Computed values

At the GGA-PBEsol level, In5GaSb5As (No. 156) (under biaxial strain of -0.75% in the (0001) plane) shows a strain energy of 1.132 meV per atom and a direction-averaged in-plane stress σ_ip (positive for tension) of -0.714 GPa. At the GGA-PBEsol level, KLiVF6 (No. 149) shows a net spin moment of 0.11 μB/atom. According to GGA-PBEsol, ordered AgTlS1.5Te0.25Se0.25 (No. 1) (+2.4% [001] uniaxial strain) has a largest Se–ligand distance in the first coordination shell of 2.682 Å and an average strain perpendicular to the loading direction of -0.901 %. According to LDA, corundum-type Mg4Ta2O9 (ordered P-3c1 structure with 67% unlike-atom pairs) (remark: doubtful: it includes the strain energy of another functional's geometry) has a ΔE_f of -3.18 eV/atom. According to MACE-MPA-0 (machine-learned potential), Sr4Ru2CoNiSi4 (No. 1) has a G_H of 23.77 GPa, a Young's modulus (Voigt–Reuss–Hill average) of 58.42 GPa, a Γ-point frequency of the computational cell's topmost phonon branch of 337.7 cm^-1, an energy per atom referenced to the I-42m atomic arrangement of 2.135 meV per atom, a Hill-averaged Poisson ratio of 0.229 and a polycrystalline longitudinal elastic wave velocity v_l of 3.863 km s⁻¹. At the r²SCAN level, Y2PdAu3Ga4 (No. 115) shows a bulk modulus B_0 of 112 GPa. At the GGA-PBEsol level, KMnCl3 (No. 221) (at 4 gigapascals) (remark: doubtful) shows a m_e* of 2.20 m0. According to r²SCAN, TaV3Co4Ge4 (P-1) has a D_calc of 9.229 g/cc, an average nearest-neighbor distance of 2.379 Å, an a-axis lattice constant of 7.102 Å, a b-axis lattice constant of 7.104 Å and a lattice parameter c of 7.850 Å. At the r²SCAN level, UCuP2 (No. 129) shows a bulk modulus B_0 of 113 GPa. At the r²SCAN level, TiMoAs2 (Pmc21) (+1% uniaxial strain along [001]) shows an a-axis lattice constant of 3.419 Å, a b-axis lattice constant of 6.379 Å, a lattice parameter c of 6.162 Å, a D_calc of 7.258 g/cc, an average nearest-neighbor distance of 2.514 Å and a shortest Ti–X distance (X in the first shell) of 2.505 Å. At the r²SCAN level, ordered GaP0.5As0.5 (No. 123) shows an atomic volume of 17.8 A^3/atom. According to rev-vdW-DF2, SnGeSe3 (No. 162) has a ΔE_f of -0.30 eV/atom. According to r²SCAN, LaPt2Ni (No. 123) has a ΔE_f of -0.64 eV/atom. At the GW (G₀W₀@PBE) level, AgNCO (No. 11) (at 4.5 gigapascals) shows a calculated direct gap E_g,dir of 4.818 eV. Experiment gives unstrained MoGe2 (phase not stated) a band gap of 0 eV (metallic, no gap). According to MS2, β-MoGe2 (No. 139) (+2.4% biaxial strain in (100), no Poisson relaxation) has a calculated E_g of 0.00 eV. At the r²SCAN level, K2PdO2 (No. 71) shows a Debye temperature derived from elastic moduli of 290.1 K. At the LDA level, L12 Pt3Ag (Pm-3m) (remark: doubtful) shows a density of electronic states g(E) within roughly 0.2 eV on either side of the Fermi level of 0.951 states/eV per atom. At the MS-PBEl level, HfZr7C4As (No. 160) shows a calculated E_g of 0.00 eV. According to LDA, BaAg2SiO3Se (Cmm2) (remark: doubtful: it includes the strain energy of another functional's geometry) has a ΔE_f of -1.68 eV/atom. At the HSE level, In2Ga5P7 (No. 160) (+3% [0001] uniaxial strain) shows a calculated E_g of 1.55 eV. According to PET-OMat-S (machine-learned potential), Ti5MnRh4 (No. 123) has a min. optical phonon freq. at Γ (imag. as negative) of 45.18 cm^-1. Measurements on Co (P63/mmc) find an ordered moment of 1.72 μB (for Co, 0 K, neutron diffraction). According to BEEF-vdW, Co (No. 166) has a density of electronic states g(E) within roughly 0.2 eV on either side of the Fermi level of 1.008 states/eV per atom, an average Fermi velocity of 3.177 10⁵ m/s, a spin polarisation of the electronic states near the Fermi level of -72.04 % and a maximum site-projected spin moment of 1.673 Bohr magnetons. At the RPA@r²SCAN level, ScAsS4 (No. 82) (remark: doubtful: it includes the strain energy of another functional's geometry) shows a ΔE_f of -0.84 eV/atom. According to HSE06+D3, Bi2Se2ICl (P3m1) has an atomic volume of 32.9 A^3/atom. According to HSE, Co4Al3Si (P4/mmm) (at 2.5 GPa) has a calculated E_g of 0.00 eV. According to r²SCAN, C6H8As2 (P21/c) has a harmonic average of the effective mass of holes over crystal directions of 0.424 m0. According to r²SCAN, Zr2Pt6B (Fm-3m) (remark: doubtful: the cell is unstable against strain in DFT) has an elastic stiffness constant C11 of 265.6 GPa, an elastic stiffness constant C12 of 208.3 GPa and an elastic stiffness constant C44 of -289.2 GPa. At the vdW-DF-cx level, BaSrMgS2I2 (No. 63) shows a calculated E_g of 2.28 eV. According to GGA-PBEsol, Sr2NiPdS4 (No. 12) (in the unit cell of Sr2NiPdSe4) has a calculated direct gap E_g,dir of 0.277 eV. At the Stillinger-Weber (force field) level, Cd2Hg2ZnSe5 (I-4m2) (+1% uniaxial strain along [001]) shows a strain energy of 0.449 meV per atom and a uniaxial stress σ (positive in tension) of 0.539 GPa. At the HSE level, Na2Li4UO6 (P-3m1) shows a calculated E_g of 3.95 eV. According to CHGNet 0.3.0 (machine-learned potential), high-pressure clinoenstatite (MgSiO3) (No. 15) (+5.4% shear, axes [001] and [010]) has a strain energy of 6.968 meV per atom and a τ_shear of 3.900 GPa.